According to r²SCAN, Ni$_{21}$Sb$_{2}$P$_{6}$ (space group Fm-3m, no. 225) has an absorption of a small sphere in water (400 to 700 nm) of 15 μm²/μm³ and an absorption of a small sphere in water (700 to 1350 nm) of 5.6 μm²/μm³.
According to r²SCAN, BaNi$_{4}$In$_{6}$ (space group I-42m, no. 121) has an absorption of a small sphere in water (400 to 700 nm) of 12 μm²/μm³ and an absorption of a small sphere in water (700 to 1350 nm) of 3.3 μm²/μm³.